DFT results

1. GaTi in I4₁/amd, (001) facet, film thickness 9.6 Å: PBEsol surface energy σ 1.59 J m-2